RbNaTe (space group P6_3/mmc) / r2SCAN+rVV10 / total magnetic moment per atom 0.00 Bohr magnetons per atom
CuFe(CN)2 (space group R3m) / r2SCAN meta-GGA / total magnetic moment per atom 0.50 Bohr magnetons per atom
Ba2AsP5 (space group Cm) / r2SCAN meta-GGA / total magnetic moment per atom 0.00 Bohr magnetons per atom
CeNpO4 (space group Fd-3m) / r2SCAN+U / total magnetic moment per atom 0.50 Bohr magnetons per atom
SrCoOSe (space group P6_3mc) / r2SCAN+rVV10 / total magnetic moment per atom 0.00 Bohr magnetons per atom
NaRuP (space group P4/nmm) / r2SCAN meta-GGA / total magnetic moment per atom 0.00 Bohr magnetons per atom
KTl2BSe3 (space group P2_1/m) / r2SCAN meta-GGA / total magnetic moment per atom 0.00 Bohr magnetons per atom
NaCuMnSe2 (space group P21/m) / DFT (PBE) / total magnetic moment per atom 0.00 Bohr magnetons per atom
YRhIn (space group P-62m) / r2SCAN+rVV10 / total magnetic moment per atom 0.00 Bohr magnetons per atom
Fe3GaAs (space group P-6m2) / r2SCAN meta-GGA / total magnetic moment per atom 1.48 Bohr magnetons per atom
BaFe2P4 (space group I4/mmm) / r2SCAN meta-GGA (remark: the magnetic order is undecided) / total magnetic moment per atom 0.00 Bohr magnetons per atom
cadmium cyanamide (space group R3) / r2SCAN+rVV10 / total magnetic moment per atom 0.00 Bohr magnetons per atom
VRhAs (space group P4/nmm) / r2SCAN meta-GGA / total magnetic moment per atom 0.00 Bohr magnetons per atom
RbAgHgTe2 (space group I-4m2) / r2SCAN+rVV10 / total magnetic moment per atom 0.00 Bohr magnetons per atom
Li2MnO3 (space group Cmc2_1) / r2SCAN+U (remark: the magnetic order is undecided) / total magnetic moment per atom 0.50 Bohr magnetons per atom
YCuGa (space group P63/mmc) / r2SCAN meta-GGA / total magnetic moment per atom 0.00 Bohr magnetons per atom
Li3BiF6 (space group P2_1/m) / r2SCAN meta-GGA / total magnetic moment per atom 0.00 Bohr magnetons per atom
Sc3SBr7 (space group P3m1) / r2SCAN+rVV10 / total magnetic moment per atom 0.00 Bohr magnetons per atom
tin(II) bromide (space group C2/m) / r2SCAN+rVV10 / total magnetic moment per atom 0.00 Bohr magnetons per atom
SiO2 (space group I-43m) / DFT (PBE) / total magnetic moment per atom 0.00 Bohr magnetons per atom
TlNp2O6 (space group P4/nmm) / r2SCAN meta-GGA / total magnetic moment per atom 0.00 Bohr magnetons per atom
BaAlBO4 (space group Pna2_1) / r2SCAN meta-GGA / total magnetic moment per atom 0.00 Bohr magnetons per atom
SrEu(CO3)2 (space group Pmm2) / r2SCAN meta-GGA / total magnetic moment per atom 0.70 Bohr magnetons per atom
Li5V3O8 (space group P2_12_12_1) / r2SCAN+U / total magnetic moment per atom 0.00 Bohr magnetons per atom